Compound	Space group	Functional	Enthalpy of formation [eV per atom]
ZrTe2Br5	C2/m	r2SCAN+rVV10	-1.05